Calculated properties

intermetallic Hf3ZnIn2 (P4/mmm, no. 123) | r2SCAN | field gradient Vzz (Zn): -4.00 ×10²¹ V/m² | field gradient's asymmetry (Zn): 0.00 | quadrupole coupling size (Zn): 11.8 MHz | highest NQR line (Zn): 3.54 MHz | field gradient Vzz (In): -13.5 ×10²¹ V/m² | field gradient's asymmetry (In): 0.00